Relaxed structures from a DFT study of the Si adatom on Si-terminated MnP-type PdSi(001)

They can include metastable forms and reference structures, such as a clean host or a free molecule. Learned potentials proposed many of the starting structures, and made any amorphous part.

A slab (Pd48Si57), relaxed in r2SCAN with the first 48 atoms held:
105
Lattice="6.9001 -11.1664 0 6.9001 11.1664 0 0 0 24" pbc="T T F"
Si 4.313 -6.566 6.5
Si 7.763 -6.566 6.5
Si 0.863 -0.982 6.5
Si 4.313 -0.982 6.5
Si 7.763 -0.982 6.5
Si 11.213 -0.982 6.5
Si 4.313 4.601 6.5
Si 7.763 4.601 6.5
Pd 6.038 -8.358 7.228
Pd 2.587 -2.775 7.228
Pd 6.038 -2.775 7.228
Pd 9.488 -2.775 7.228
Pd 2.587 2.808 7.228
Pd 6.038 2.808 7.228
Pd 9.488 2.808 7.228
Pd 6.038 8.391 7.228
Pd 6.038 -5.567 7.951
Pd 9.488 -5.567 7.951
Pd 2.587 0.017 7.951
Pd 6.038 0.016 7.951
Pd 9.488 0.017 7.951
Pd 12.938 0.017 7.951
Pd 6.038 5.6 7.951
Pd 9.488 5.6 7.951
Si 7.763 -9.357 8.679
Si 4.313 -3.774 8.679
Si 7.763 -3.774 8.679
Si 11.213 -3.774 8.679
Si 4.313 1.809 8.679
Si 7.763 1.809 8.679
Si 11.213 1.809 8.679
Si 7.763 7.393 8.679
Si 6.038 -7.393 9.565
Si 2.587 -1.809 9.565
Si 6.038 -1.809 9.565
Si 9.488 -1.809 9.565
Si 2.587 3.774 9.565
Si 6.038 3.774 9.565
Si 9.488 3.774 9.565
Si 6.038 9.357 9.565
Pd 4.313 -5.6 10.294
Pd 7.763 -5.6 10.294
Pd 0.863 -0.016 10.294
Pd 4.313 -0.016 10.294
Pd 7.763 -0.017 10.294
Pd 11.213 -0.017 10.294
Pd 4.313 5.567 10.294
Pd 7.763 5.567 10.294
Pd 4.322 2.776 10.937
Pd 11.217 2.774 10.892
Pd 7.757 -8.44 10.962
Pd 4.339 -2.805 10.966
Pd 7.754 -2.81 11.03
Pd 11.227 -2.841 10.966
Pd 7.732 2.751 10.979
Pd 7.77 8.404 11.075
Si 9.469 -4.624 11.72
Si 9.477 1 11.717
Si 6.042 -4.638 11.818
Si 12.945 0.928 11.796
Si 2.574 0.964 11.777
Si 9.477 6.546 11.805
Si 6.055 6.575 11.792
Si 6.052 0.909 11.866
Si 7.759 -6.744 12.6
Si 11.158 -1.01 12.567
Si 7.718 4.517 12.632
Si 4.314 -6.493 12.716
Si 7.806 -1.056 12.704
Si 4.401 -0.928 12.735
Si 4.346 4.671 12.656
Si 0.704 -1.014 12.867
Pd 9.609 2.91 13.145
Pd 5.886 -8.299 13.185
Pd 5.915 2.873 13.25
Pd 2.842 -2.752 13.309
Pd 9.62 -2.821 13.311
Pd 2.753 2.84 13.257
Pd 5.914 -2.818 13.372
Pd 5.887 8.393 13.422
Pd 9.35 -5.625 13.959
Pd 9.6 0.145 14.027
Pd 12.546 0.059 14.146
Pd 6.296 -5.628 14.184
Pd 2.374 0.23 14.175
Pd 9.26 5.529 14.175
Pd 6.135 5.665 14.164
Pd 6.3 -0.172 14.412
Si 7.857 7.515 14.668
Si 4.469 1.449 14.79
Si 4.341 -4.449 14.963
Si 11.15 2 14.998
Si 11.179 -4.105 15.057
Si 7.913 -3.958 15.058
Si 8.306 -1.623 15.271
Si 10.971 -1.639 15.262
Si 1.441 2.211 15.258
Si 4.492 -2.154 15.392
Si 9.103 3.252 15.444
Si 6.221 -7.827 15.533
Si 6.959 2.003 15.457
Si 2.144 -1.739 15.551
Si 5.34 3.709 15.579
Si 2.979 3.91 15.851
Si 9.535 -5 16.515

A slab (Pd48Si57), relaxed in r2SCAN with the first 48 atoms held:
105
Lattice="6.9001 -11.1664 0 6.9001 11.1664 0 0 0 24" pbc="T T F"
Si 4.313 -6.566 6.5
Si 7.763 -6.566 6.5
Si 0.863 -0.982 6.5
Si 4.313 -0.982 6.5
Si 7.763 -0.982 6.5
Si 11.213 -0.982 6.5
Si 4.313 4.601 6.5
Si 7.763 4.601 6.5
Pd 6.038 -8.358 7.228
Pd 2.587 -2.775 7.228
Pd 6.038 -2.775 7.228
Pd 9.488 -2.775 7.228
Pd 2.587 2.808 7.228
Pd 6.038 2.808 7.228
Pd 9.488 2.808 7.228
Pd 6.038 8.391 7.228
Pd 6.038 -5.567 7.951
Pd 9.488 -5.567 7.951
Pd 2.587 0.017 7.951
Pd 6.038 0.016 7.951
Pd 9.488 0.017 7.951
Pd 12.938 0.017 7.951
Pd 6.038 5.6 7.951
Pd 9.488 5.6 7.951
Si 7.763 -9.357 8.679
Si 4.313 -3.774 8.679
Si 7.763 -3.774 8.679
Si 11.213 -3.774 8.679
Si 4.313 1.809 8.679
Si 7.763 1.809 8.679
Si 11.213 1.809 8.679
Si 7.763 7.393 8.679
Si 6.038 -7.393 9.565
Si 2.587 -1.809 9.565
Si 6.038 -1.809 9.565
Si 9.488 -1.809 9.565
Si 2.587 3.774 9.565
Si 6.038 3.774 9.565
Si 9.488 3.774 9.565
Si 6.038 9.357 9.565
Pd 4.313 -5.6 10.294
Pd 7.763 -5.6 10.294
Pd 0.863 -0.016 10.294
Pd 4.313 -0.016 10.294
Pd 7.763 -0.017 10.294
Pd 11.213 -0.017 10.294
Pd 4.313 5.567 10.294
Pd 7.763 5.567 10.294
Pd 7.784 -8.445 10.946
Pd 7.741 2.755 10.94
Pd 4.337 -2.851 10.984
Pd 7.744 -2.797 11.033
Pd 11.203 -2.804 11.01
Pd 4.322 2.785 10.975
Pd 11.234 2.78 10.963
Pd 7.74 8.378 11.039
Si 2.584 0.999 11.712
Si 9.464 0.987 11.732
Si 6.037 -4.605 11.752
Si 9.496 -4.594 11.759
Si 6.037 0.927 11.809
Si 9.495 6.524 11.818
Si 6.026 6.554 11.821
Si 12.92 0.893 11.873
Si 7.88 -6.663 12.53
Si 4.352 -1.041 12.556
Si 7.796 4.553 12.618
Si 4.403 -6.643 12.747
Si 11.02 -0.91 12.652
Si 0.738 -0.968 12.803
Si 7.528 -1.012 12.754
Si 4.296 4.568 12.77
Pd 6.075 2.852 13.241
Pd 9.475 2.878 13.179
Pd 6.161 -8.352 13.257
Pd 2.641 -2.738 13.275
Pd 9.51 -2.707 13.317
Pd 2.613 2.822 13.299
Pd 5.991 8.367 13.396
Pd 5.991 -2.827 13.458
Pd 2.719 0.049 13.923
Pd 6.314 -5.608 13.96
Pd 9.315 -5.458 14.048
Pd 9.096 0.155 14.112
Pd 5.626 0.029 14.226
Pd 6.188 5.546 14.189
Pd 9.494 5.525 14.19
Pd 12.548 0.018 14.311
Si 7.867 7.33 14.734
Si 4.315 6.948 14.919
Si 7.781 -3.745 15.023
Si 4.206 1.954 15.056
Si 7.97 2.092 15.051
Si 4.344 -2.026 15.241
Si 11.212 -1.871 15.206
Si 4.499 -4.48 15.272
Si 11.937 2.201 15.312
Si 0.782 0.123 15.536
Si 9.895 3.441 15.516
Si 8.9 -1.681 15.64
Si 1.89 2.184 15.608
Si 6.024 3.417 15.633
Si 6.861 -7.473 15.683
Si 2.023 -1.895 15.686
Si 6.515 -5.207 16.478

A slab (Pd48Si57), relaxed in r2SCAN with the first 48 atoms held:
105
Lattice="6.9001 -11.1664 0 6.9001 11.1664 0 0 0 24" pbc="T T F"
Si 4.313 -6.566 6.5
Si 7.763 -6.566 6.5
Si 0.863 -0.982 6.5
Si 4.313 -0.982 6.5
Si 7.763 -0.982 6.5
Si 11.213 -0.982 6.5
Si 4.313 4.601 6.5
Si 7.763 4.601 6.5
Pd 6.038 -8.358 7.228
Pd 2.587 -2.775 7.228
Pd 6.038 -2.775 7.228
Pd 9.488 -2.775 7.228
Pd 2.587 2.808 7.228
Pd 6.038 2.808 7.228
Pd 9.488 2.808 7.228
Pd 6.038 8.391 7.228
Pd 6.038 -5.567 7.951
Pd 9.488 -5.567 7.951
Pd 2.587 0.017 7.951
Pd 6.038 0.016 7.951
Pd 9.488 0.017 7.951
Pd 12.938 0.017 7.951
Pd 6.038 5.6 7.951
Pd 9.488 5.6 7.951
Si 7.763 -9.357 8.679
Si 4.313 -3.774 8.679
Si 7.763 -3.774 8.679
Si 11.213 -3.774 8.679
Si 4.313 1.809 8.679
Si 7.763 1.809 8.679
Si 11.213 1.809 8.679
Si 7.763 7.393 8.679
Si 6.038 -7.393 9.565
Si 2.587 -1.809 9.565
Si 6.038 -1.809 9.565
Si 9.488 -1.809 9.565
Si 2.587 3.774 9.565
Si 6.038 3.774 9.565
Si 9.488 3.774 9.565
Si 6.038 9.357 9.565
Pd 4.313 -5.6 10.294
Pd 7.763 -5.6 10.294
Pd 0.863 -0.016 10.294
Pd 4.313 -0.016 10.294
Pd 7.763 -0.017 10.294
Pd 11.213 -0.017 10.294
Pd 4.313 5.567 10.294
Pd 7.763 5.567 10.294
Pd 7.764 2.773 10.922
Pd 7.762 -8.382 10.985
Pd 4.351 -2.812 10.985
Pd 7.809 -2.808 11.031
Pd 11.174 -2.833 11.045
Pd 4.301 2.75 10.986
Pd 11.214 2.755 10.964
Pd 7.699 8.357 11.02
Si 9.462 0.956 11.729
Si 12.958 0.978 11.744
Si 9.486 6.557 11.742
Si 6.035 -4.624 11.79
Si 9.494 -4.584 11.814
Si 2.571 0.93 11.788
Si 6.05 0.921 11.765
Si 6.039 6.556 11.819
Si 4.196 -6.647 12.593
Si 11.148 -0.958 12.583
Si 4.437 4.5 12.629
Si 7.819 4.641 12.645
Si 7.663 -6.499 12.721
Si 0.798 -0.983 12.721
Si 4.367 -1.03 12.693
Si 7.803 -0.997 12.738
Pd 2.603 -2.73 13.197
Pd 6.172 2.818 13.189
Pd 9.381 2.845 13.187
Pd 6.086 -8.314 13.286
Pd 6.12 -2.756 13.304
Pd 2.499 2.741 13.348
Pd 5.967 8.371 13.464
Pd 9.476 -2.785 13.555
Pd 9.641 -5.72 13.969
Pd 5.665 -5.592 14.111
Pd 9.56 0.165 14.091
Pd 12.786 0.175 14.113
Pd 2.608 -0.026 14.155
Pd 6.023 0.027 14.161
Pd 6.118 5.52 14.216
Pd 9.546 5.596 14.181
Si 4.336 1.851 14.693
Si 11.229 2.04 14.808
Si 7.825 7.316 14.775
Si 7.735 -9.471 14.946
Si 11.25 -4.115 14.869
Si 4.285 -3.645 14.933
Si 11.342 -1.446 15.089
Si 7.758 1.82 15.066
Si 7.699 -5.593 15.427
Si 7.856 -3.268 15.482
Si 2.406 -2.171 15.604
Si 5.944 3.379 15.586
Si 9.499 3.467 15.592
Si 6.293 -7.584 15.746
Si 5.914 -1.947 15.661
Si 9.077 -7.595 15.823
Si 10.03 -2.807 16.364

A slab (Pd48Si57), relaxed in r2SCAN with the first 48 atoms held:
105
Lattice="6.9001 -11.1664 0 6.9001 11.1664 0 0 0 24" pbc="T T F"
Si 4.313 -6.566 6.5
Si 7.763 -6.566 6.5
Si 0.863 -0.982 6.5
Si 4.313 -0.982 6.5
Si 7.763 -0.982 6.5
Si 11.213 -0.982 6.5
Si 4.313 4.601 6.5
Si 7.763 4.601 6.5
Pd 6.038 -8.358 7.228
Pd 2.587 -2.775 7.228
Pd 6.038 -2.775 7.228
Pd 9.488 -2.775 7.228
Pd 2.587 2.808 7.228
Pd 6.038 2.808 7.228
Pd 9.488 2.808 7.228
Pd 6.038 8.391 7.228
Pd 6.038 -5.567 7.951
Pd 9.488 -5.567 7.951
Pd 2.587 0.017 7.951
Pd 6.038 0.016 7.951
Pd 9.488 0.017 7.951
Pd 12.938 0.017 7.951
Pd 6.038 5.6 7.951
Pd 9.488 5.6 7.951
Si 7.763 -9.357 8.679
Si 4.313 -3.774 8.679
Si 7.763 -3.774 8.679
Si 11.213 -3.774 8.679
Si 4.313 1.809 8.679
Si 7.763 1.809 8.679
Si 11.213 1.809 8.679
Si 7.763 7.393 8.679
Si 6.038 -7.393 9.565
Si 2.587 -1.809 9.565
Si 6.038 -1.809 9.565
Si 9.488 -1.809 9.565
Si 2.587 3.774 9.565
Si 6.038 3.774 9.565
Si 9.488 3.774 9.565
Si 6.038 9.357 9.565
Pd 4.313 -5.6 10.294
Pd 7.763 -5.6 10.294
Pd 0.863 -0.016 10.294
Pd 4.313 -0.016 10.294
Pd 7.763 -0.017 10.294
Pd 11.213 -0.017 10.294
Pd 4.313 5.567 10.294
Pd 7.763 5.567 10.294
Pd 7.762 2.79 10.925
Pd 7.763 -8.376 10.992
Pd 4.342 -2.803 11.016
Pd 7.767 -2.818 10.975
Pd 11.188 -2.812 10.959
Pd 11.22 2.744 10.986
Pd 4.298 2.755 10.98
Pd 7.767 8.357 10.97
Si 6.055 0.932 11.74
Si 6.039 -4.601 11.764
Si 9.493 -4.638 11.782
Si 9.487 0.934 11.759
Si 2.569 0.981 11.772
Si 12.952 0.95 11.802
Si 6.047 6.54 11.784
Si 9.466 6.557 11.807
Si 4.192 -6.684 12.619
Si 4.368 4.496 12.629
Si 7.783 -6.481 12.741
Si 4.373 -1.014 12.71
Si 7.809 -0.977 12.668
Si 11.184 -1.044 12.705
Si 0.856 -0.947 12.674
Si 7.733 4.68 12.725
Pd 6.156 2.818 13.174
Pd 9.34 2.814 13.209
Pd 6.032 8.463 13.194
Pd 6.122 -8.366 13.343
Pd 2.541 -2.691 13.268
Pd 9.431 -2.749 13.268
Pd 2.506 2.83 13.345
Pd 6.214 -2.772 13.376
Pd 5.78 -5.619 14.008
Pd 9.752 -5.574 14.102
Pd 2.651 0.103 14.128
Pd 6.097 0.064 14.119
Pd 5.847 5.574 14.145
Pd 9.533 0.038 14.161
Pd 12.918 -0.008 14.16
Pd 9.527 5.531 14.225
Si 4.271 -3.793 14.615
Si 4.356 1.841 14.715
Si 11.209 1.85 14.717
Si 11.243 -3.669 14.889
Si 7.763 -9.4 15.006
Si 7.69 1.879 15.057
Si 7.727 -5.484 15.451
Si 8.497 7.493 15.462
Si 6.375 8.777 15.524
Si 9.597 -1.98 15.607
Si 5.584 -1.816 15.644
Si 9.583 3.351 15.612
Si 5.862 3.454 15.581
Si 7.536 -3.159 15.7
Si 3.121 -1.846 15.686
Si 6.384 -7.508 15.81
Si 9.148 -7.469 15.803

A slab (Pd48Si57), relaxed in r2SCAN with the first 48 atoms held:
105
Lattice="6.9001 -11.1664 0 6.9001 11.1664 0 0 0 24" pbc="T T F"
Si 4.313 -6.566 6.5
Si 7.763 -6.566 6.5
Si 0.863 -0.982 6.5
Si 4.313 -0.982 6.5
Si 7.763 -0.982 6.5
Si 11.213 -0.982 6.5
Si 4.313 4.601 6.5
Si 7.763 4.601 6.5
Pd 6.038 -8.358 7.228
Pd 2.587 -2.775 7.228
Pd 6.038 -2.775 7.228
Pd 9.488 -2.775 7.228
Pd 2.587 2.808 7.228
Pd 6.038 2.808 7.228
Pd 9.488 2.808 7.228
Pd 6.038 8.391 7.228
Pd 6.038 -5.567 7.951
Pd 9.488 -5.567 7.951
Pd 2.587 0.017 7.951
Pd 6.038 0.016 7.951
Pd 9.488 0.017 7.951
Pd 12.938 0.017 7.951
Pd 6.038 5.6 7.951
Pd 9.488 5.6 7.951
Si 7.763 -9.357 8.679
Si 4.313 -3.774 8.679
Si 7.763 -3.774 8.679
Si 11.213 -3.774 8.679
Si 4.313 1.809 8.679
Si 7.763 1.809 8.679
Si 11.213 1.809 8.679
Si 7.763 7.393 8.679
Si 6.038 -7.393 9.565
Si 2.587 -1.809 9.565
Si 6.038 -1.809 9.565
Si 9.488 -1.809 9.565
Si 2.587 3.774 9.565
Si 6.038 3.774 9.565
Si 9.488 3.774 9.565
Si 6.038 9.357 9.565
Pd 4.313 -5.6 10.294
Pd 7.763 -5.6 10.294
Pd 0.863 -0.016 10.294
Pd 4.313 -0.016 10.294
Pd 7.763 -0.017 10.294
Pd 11.213 -0.017 10.294
Pd 4.313 5.567 10.294
Pd 7.763 5.567 10.294
Pd 4.346 -2.803 10.923
Pd 7.733 2.776 10.937
Pd 7.807 -8.385 10.989
Pd 7.74 -2.818 11.005
Pd 11.176 -2.792 10.98
Pd 11.192 2.743 10.964
Pd 4.345 2.762 10.966
Pd 7.777 8.354 10.984
Si 6.054 6.611 11.734
Si 6.024 -4.648 11.797
Si 9.478 -4.645 11.804
Si 2.598 0.926 11.809
Si 9.458 0.913 11.792
Si 12.938 0.949 11.757
Si 6.049 0.985 11.774
Si 9.511 6.525 11.792
Si 4.282 -6.686 12.619
Si 4.398 4.584 12.616
Si 7.817 -6.59 12.722
Si 7.656 -1.098 12.73
Si 0.831 -1.043 12.655
Si 11.081 -0.952 12.731
Si 4.367 -0.948 12.704
Si 7.811 4.63 12.682
Pd 6.079 -8.361 13.229
Pd 2.747 -2.731 13.199
Pd 9.367 2.821 13.191
Pd 5.978 8.499 13.235
Pd 5.888 -2.789 13.301
Pd 9.444 -2.779 13.318
Pd 2.699 2.746 13.317
Pd 6.078 2.942 13.261
Pd 5.943 -5.711 14.085
Pd 9.662 -5.635 14.128
Pd 9.24 -0.007 14.135
Pd 6.141 0.218 14.077
Pd 9.68 5.485 14.14
Pd 2.455 -0.123 14.196
Pd 12.881 0.09 14.166
Pd 6.2 5.772 14.15
Si 7.799 -9.483 14.749
Si 11.231 -3.82 14.682
Si 4.208 -3.866 15.033
Si 4.186 1.375 15.003
Si 7.756 1.967 15.023
Si 7.17 7.682 15.318
Si 6.55 -3.746 15.362
Si 11.966 2.123 15.407
Si 2.4 -2.291 15.541
Si 9.804 3.257 15.504
Si 6.881 -7.493 15.643
Si 3.802 3.581 15.629
Si 6.17 3.836 15.576
Si 9.959 -1.924 15.708
Si 12.402 -1.812 15.661
Si 8.841 -4.042 15.936
Si 8.872 -6.374 16.54

A slab (Pd48Si57), relaxed in r2SCAN with the first 48 atoms held:
105
Lattice="6.9001 -11.1664 0 6.9001 11.1664 0 0 0 24" pbc="T T F"
Si 4.313 -6.566 6.5
Si 7.763 -6.566 6.5
Si 0.863 -0.982 6.5
Si 4.313 -0.982 6.5
Si 7.763 -0.982 6.5
Si 11.213 -0.982 6.5
Si 4.313 4.601 6.5
Si 7.763 4.601 6.5
Pd 6.038 -8.358 7.228
Pd 2.587 -2.775 7.228
Pd 6.038 -2.775 7.228
Pd 9.488 -2.775 7.228
Pd 2.587 2.808 7.228
Pd 6.038 2.808 7.228
Pd 9.488 2.808 7.228
Pd 6.038 8.391 7.228
Pd 6.038 -5.567 7.951
Pd 9.488 -5.567 7.951
Pd 2.587 0.017 7.951
Pd 6.038 0.016 7.951
Pd 9.488 0.017 7.951
Pd 12.938 0.017 7.951
Pd 6.038 5.6 7.951
Pd 9.488 5.6 7.951
Si 7.763 -9.357 8.679
Si 4.313 -3.774 8.679
Si 7.763 -3.774 8.679
Si 11.213 -3.774 8.679
Si 4.313 1.809 8.679
Si 7.763 1.809 8.679
Si 11.213 1.809 8.679
Si 7.763 7.393 8.679
Si 6.038 -7.393 9.565
Si 2.587 -1.809 9.565
Si 6.038 -1.809 9.565
Si 9.488 -1.809 9.565
Si 2.587 3.774 9.565
Si 6.038 3.774 9.565
Si 9.488 3.774 9.565
Si 6.038 9.357 9.565
Pd 4.313 -5.6 10.294
Pd 7.763 -5.6 10.294
Pd 0.863 -0.016 10.294
Pd 4.313 -0.016 10.294
Pd 7.763 -0.017 10.294
Pd 11.213 -0.017 10.294
Pd 4.313 5.567 10.294
Pd 7.763 5.567 10.294
Pd 7.781 2.768 10.911
Pd 7.743 -8.399 10.981
Pd 4.333 -2.803 10.957
Pd 7.807 -2.812 11.016
Pd 11.197 -2.81 10.989
Pd 4.304 2.775 10.983
Pd 11.218 2.775 10.951
Pd 7.73 8.355 11.012
Si 9.483 0.975 11.724
Si 6.02 -4.619 11.751
Si 9.521 -4.629 11.791
Si 2.586 0.947 11.795
Si 12.929 0.928 11.788
Si 6.031 0.952 11.763
Si 6.025 6.519 11.817
Si 9.493 6.531 11.764
Si 7.837 4.57 12.636
Si 4.292 -6.582 12.665
Si 7.684 -6.585 12.657
Si 0.782 -1.076 12.735
Si 7.742 -1.056 12.695
Si 4.31 -0.937 12.688
Si 11.142 -0.927 12.655
Si 4.341 4.547 12.72
Pd 5.98 -8.339 13.248
Pd 2.691 -2.756 13.206
Pd 6.15 2.851 13.172
Pd 9.48 2.866 13.183
Pd 5.996 -2.755 13.252
Pd 2.555 2.83 13.268
Pd 9.637 -2.782 13.392
Pd 5.926 8.366 13.361
Pd 9.409 -5.584 14.102
Pd 5.974 -5.513 14.114
Pd 6.095 0.027 14.101
Pd 9.272 0.136 14.075
Pd 2.494 -0.046 14.192
Pd 12.796 0.032 14.206
Pd 6.156 5.487 14.167
Pd 9.503 5.563 14.157
Si 7.704 -9.485 14.684
Si 7.771 7.319 14.724
Si 7.793 -3.823 14.838
Si 4.31 -3.668 15.043
Si 7.743 1.84 14.972
Si 4.374 6.949 14.983
Si 11.521 -1.875 15.374
Si 3.605 1.884 15.404
Si 11.751 1.978 15.403
Si 5.741 3.127 15.495
Si 9.661 3.233 15.541
Si 6.459 -7.449 15.621
Si 2.372 -2.226 15.591
Si 6.009 -1.972 15.598
Si 8.908 -7.53 15.665
Si 9.202 -1.656 15.665
Si 7.709 -2.862 16.987

A slab (Pd48Si57), relaxed in r2SCAN with the first 48 atoms held:
105
Lattice="6.9001 -11.1664 0 6.9001 11.1664 0 0 0 24" pbc="T T F"
Si 4.313 -6.566 6.5
Si 7.763 -6.566 6.5
Si 0.863 -0.982 6.5
Si 4.313 -0.982 6.5
Si 7.763 -0.982 6.5
Si 11.213 -0.982 6.5
Si 4.313 4.601 6.5
Si 7.763 4.601 6.5
Pd 6.038 -8.358 7.228
Pd 2.587 -2.775 7.228
Pd 6.038 -2.775 7.228
Pd 9.488 -2.775 7.228
Pd 2.587 2.808 7.228
Pd 6.038 2.808 7.228
Pd 9.488 2.808 7.228
Pd 6.038 8.391 7.228
Pd 6.038 -5.567 7.951
Pd 9.488 -5.567 7.951
Pd 2.587 0.017 7.951
Pd 6.038 0.016 7.951
Pd 9.488 0.017 7.951
Pd 12.938 0.017 7.951
Pd 6.038 5.6 7.951
Pd 9.488 5.6 7.951
Si 7.763 -9.357 8.679
Si 4.313 -3.774 8.679
Si 7.763 -3.774 8.679
Si 11.213 -3.774 8.679
Si 4.313 1.809 8.679
Si 7.763 1.809 8.679
Si 11.213 1.809 8.679
Si 7.763 7.393 8.679
Si 6.038 -7.393 9.565
Si 2.587 -1.809 9.565
Si 6.038 -1.809 9.565
Si 9.488 -1.809 9.565
Si 2.587 3.774 9.565
Si 6.038 3.774 9.565
Si 9.488 3.774 9.565
Si 6.038 9.357 9.565
Pd 4.313 -5.6 10.294
Pd 7.763 -5.6 10.294
Pd 0.863 -0.016 10.294
Pd 4.313 -0.016 10.294
Pd 7.763 -0.017 10.294
Pd 11.213 -0.017 10.294
Pd 4.313 5.567 10.294
Pd 7.763 5.567 10.294
Pd 4.319 2.792 10.943
Pd 7.738 -8.436 10.95
Pd 4.355 -2.805 11.008
Pd 7.75 -2.82 11.05
Pd 11.204 -2.833 10.983
Pd 7.775 2.755 10.967
Pd 11.242 2.775 10.95
Pd 7.78 8.385 11.056
Si 6.008 1.006 11.718
Si 9.496 0.961 11.742
Si 9.486 -4.639 11.799
Si 2.574 0.928 11.761
Si 12.921 0.919 11.806
Si 6.034 6.57 11.784
Si 9.516 6.606 11.767
Si 6.044 -4.632 11.868
Si 7.795 -6.685 12.577
Si 11.122 -0.994 12.596
Si 7.751 4.557 12.552
Si 4.392 -6.548 12.714
Si 7.716 -1.038 12.702
Si 4.253 -0.903 12.683
Si 4.378 4.657 12.71
Si 0.665 -1.019 12.798
Pd 2.64 2.84 13.165
Pd 5.997 2.901 13.223
Pd 9.59 2.857 13.202
Pd 5.995 -8.367 13.269
Pd 9.581 -2.791 13.359
Pd 5.984 -2.733 13.448
Pd 5.927 8.388 13.369
Pd 2.994 -2.834 13.466
Pd 9.428 -5.704 14.143
Pd 9.433 0.027 14.124
Pd 2.318 0.066 14.112
Pd 5.951 0.212 14.085
Pd 9.322 5.584 14.07
Pd 12.535 0.025 14.191
Pd 6.341 5.694 14.184
Pd 6.335 -5.75 14.253
Si 7.774 1.79 14.541
Si 7.874 7.57 14.675
Si 7.967 -9.201 14.925
Si 7.86 -3.963 14.854
Si 4.345 6.883 14.921
Si 4.376 -4.807 15.137
Si 11.016 1.948 15.132
Si 11.196 -1.9 15.345
Si 5.053 2.091 15.427
Si 2.969 3.351 15.52
Si 6.377 -1.53 15.605
Si 9.229 3.605 15.602
Si 6.072 -7.921 15.683
Si 8.74 -1.987 15.75
Si 2.122 -1.764 15.686
Si 6.751 3.73 15.686
Si 4.297 -2.635 15.825

A slab (Pd48Si57), relaxed in r2SCAN with the first 48 atoms held:
105
Lattice="6.9001 -11.1664 0 6.9001 11.1664 0 0 0 24" pbc="T T F"
Si 4.313 -6.566 6.5
Si 7.763 -6.566 6.5
Si 0.863 -0.982 6.5
Si 4.313 -0.982 6.5
Si 7.763 -0.982 6.5
Si 11.213 -0.982 6.5
Si 4.313 4.601 6.5
Si 7.763 4.601 6.5
Pd 6.038 -8.358 7.228
Pd 2.587 -2.775 7.228
Pd 6.038 -2.775 7.228
Pd 9.488 -2.775 7.228
Pd 2.587 2.808 7.228
Pd 6.038 2.808 7.228
Pd 9.488 2.808 7.228
Pd 6.038 8.391 7.228
Pd 6.038 -5.567 7.951
Pd 9.488 -5.567 7.951
Pd 2.587 0.017 7.951
Pd 6.038 0.016 7.951
Pd 9.488 0.017 7.951
Pd 12.938 0.017 7.951
Pd 6.038 5.6 7.951
Pd 9.488 5.6 7.951
Si 7.763 -9.357 8.679
Si 4.313 -3.774 8.679
Si 7.763 -3.774 8.679
Si 11.213 -3.774 8.679
Si 4.313 1.809 8.679
Si 7.763 1.809 8.679
Si 11.213 1.809 8.679
Si 7.763 7.393 8.679
Si 6.038 -7.393 9.565
Si 2.587 -1.809 9.565
Si 6.038 -1.809 9.565
Si 9.488 -1.809 9.565
Si 2.587 3.774 9.565
Si 6.038 3.774 9.565
Si 9.488 3.774 9.565
Si 6.038 9.357 9.565
Pd 4.313 -5.6 10.294
Pd 7.763 -5.6 10.294
Pd 0.863 -0.016 10.294
Pd 4.313 -0.016 10.294
Pd 7.763 -0.017 10.294
Pd 11.213 -0.017 10.294
Pd 4.313 5.567 10.294
Pd 7.763 5.567 10.294
Pd 7.763 2.764 10.906
Pd 7.763 -8.419 10.974
Pd 4.326 -2.809 10.996
Pd 7.763 -2.816 11.049
Pd 11.2 -2.809 10.996
Pd 4.292 2.78 10.956
Pd 11.233 2.78 10.956
Pd 7.762 8.364 11.053
Si 6.031 0.981 11.707
Si 9.494 0.981 11.707
Si 6.009 -4.605 11.791
Si 9.516 -4.605 11.791
Si 2.591 0.928 11.789
Si 12.934 0.929 11.789
Si 6.03 6.535 11.808
Si 9.495 6.535 11.808
Si 7.762 -6.621 12.589
Si 7.763 4.549 12.591
Si 4.342 -6.585 12.701
Si 7.762 -1.087 12.702
Si 4.372 -0.916 12.655
Si 11.154 -0.916 12.656
Si 4.283 4.581 12.702
Si 0.863 -1.046 12.764
Pd 6.062 2.859 13.156
Pd 9.463 2.858 13.156
Pd 6.02 -8.347 13.258
Pd 2.605 2.82 13.258
Pd 2.69 -2.785 13.367
Pd 5.894 -2.76 13.411
Pd 9.631 -2.76 13.411
Pd 5.935 8.381 13.367
Pd 6.225 0.151 14.046
Pd 9.3 0.15 14.045
Pd 6.192 -5.551 14.121
Pd 9.332 -5.552 14.121
Pd 2.68 0.027 14.183
Pd 12.846 0.027 14.183
Pd 6.101 5.454 14.159
Pd 9.425 5.453 14.159
Si 7.764 7.202 14.493
Si 7.762 -9.505 14.679
Si 7.762 -3.748 14.89
Si 7.763 1.91 14.927
Si 4.287 -4.258 15.015
Si 4.337 6.907 15.015
Si 3.941 -1.927 15.398
Si 11.585 -1.928 15.398
Si 3.716 1.958 15.419
Si 11.812 1.958 15.42
Si 5.804 3.222 15.517
Si 9.723 3.22 15.517
Si 8.979 -7.509 15.65
Si 6.547 -7.508 15.65
Si 6.241 -1.604 15.673
Si 9.285 -1.604 15.673
Si 7.763 -2.75 17.031
